First-principles data

formula; space group; system; functional; calculated band gap [eV]
Cu₂BeGeS₄; I4̄2m, tetragonal; -; PBEsol+D3(BJ); 0.45
Mg3ZnO4; P-43m; at 8 GPa; GLLB-SC; 5.91